At the HSE06 hybrid DFT level, CdZnPb₁₀Te₁₂ (C2/m) (remark: doubtful: it includes the strain energy of another functional's geometry) shows an alloy formation enthalpy from the C2/m parent compounds Pb₅ZnTe₆ and Pb₅CdTe₆ of 0.014 meV atom⁻¹.